Computed values

| Crystal | Symmetry | Theory | Result |
|---|---|---|---|
| CuNb(PO4)2 | P21/m | r2SCAN | mean Bader atomic volume of copper 12.4 Å^3; mean Bader atomic volume of niobium 9.8 Å^3; mean Bader atomic volume of phosphorus 2.8 Å^3; mean Bader atomic volume of oxygen 15.2 Å^3 |
| Au1 Ga2 Ir1 Sr1 | P4/nmm | r2SCAN | mean Bader atomic volume of strontium 18.0 Å^3; mean Bader atomic volume of iridium 27.4 Å^3; mean Bader atomic volume of gold 24.9 Å^3; mean Bader atomic volume of gallium 15.5 Å^3 |
| BiP2O6 | Cmcm | r2SCAN | mean Bader atomic volume of bismuth 22.1 Å^3; mean Bader atomic volume of phosphorus 2.9 Å^3; mean Bader atomic volume of oxygen 16.3 Å^3 |
| Ag1 Ti3 | Pm-3n | r2SCAN | mean Bader atomic volume of titanium 13.9 Å^3; mean Bader atomic volume of silver 25.5 Å^3 |
| Al2 Pd1 Y6 | P4_2/mnm | r2SCAN | mean Bader atomic volume of yttrium 21.7 Å^3; mean Bader atomic volume of palladium 31.0 Å^3; mean Bader atomic volume of aluminum 39.1 Å^3 |
| Mn1 Ni2 O6 Sb1 | P1 | r2SCAN+U | mean Bader atomic volume of nickel 8.9 Å^3; mean Bader atomic volume of manganese 8.1 Å^3; mean Bader atomic volume of antimony 9.1 Å^3; mean Bader atomic volume of oxygen 11.7 Å^3 |
| K2 S2 | P-62m | r2SCAN+rVV10 | mean Bader atomic volume of potassium 22.4 Å^3; mean Bader atomic volume of sulfur 35.8 Å^3 |
| S2 Se1 Tl1 | P1 | r2SCAN+rVV10 | mean Bader atomic volume of thallium 30.9 Å^3; mean Bader atomic volume of selenium 28.9 Å^3; mean Bader atomic volume of sulfur 26.2 Å^3 |